OsAsTe (Fdd2, orthorhombic); r²SCAN; signed distance to the hull of all other phases (positive above): 25 meV/atom
LuAuO2 (R-3m, rhombohedral); HSE; net magnetic moment μ: 0.00 μ_B/atom
tetragonal YNbO4; GGA-PBE; E_form: -3.17 eV/atom
CsMnFeTe3 (C2/m, monoclinic); r2SCAN+rVV10; volume: 34.1 A^3/atom
GdAlF6 (Fm-3m); r²SCAN; site magnetic moment (max.): 6.84 μ_B; μ_0M_s: 0.63 T; min(E_non-FM) − EFM: 0.0 meV per magnetic atom
Li10Be2O7 (P-1, triclinic); GGA-PBE; volume: 8.4 A^3/atom
FeIn3O6 (P-6m2, hexagonal); r²SCAN; magnetisation μ_0M computed with the r²SCAN functional: 0.00 T
RuCl2F2 (P21/c, monoclinic); r2SCAN+rVV10; E_form: -1.31 eV/atom